Computed values

tetragonal cesium superoxide by revTPSS (remark: in its own antiferromagnetic order) => magnetic moment 0.00 μB/atom
Sr (Fm-3m) by AM05 => lattice constant a 5.978 Å [measured: a = 6.08 Å (fcc, 298 K)]